First-principles data

1. monoclinic ScTaBi₂Cl₂ (P2/m), P = 4 GPa: PBE+D3(BJ) average DOS within approximately ±0.2 eV of the Fermi level 0.510 states/eV per atom
2. tetragonal ordered Hf₀.₅Zr₀.₅O₂ (P-4m2), uniaxial [001] strain of -3%: GW (G0W0@LDA) calculated smallest valence-to-conduction band gap at the same k-point 5.830 eV